Calculated properties

| Compound | Symmetry | Method | Remark | Highest-frequency Γ mode without LO–TO splitting [cm⁻¹] |
|---|---|---|---|---|
| Ca2GeTe4 | P21/m | PET-OMat-S (machine-learned potential) | without LO-TO splitting | 230 |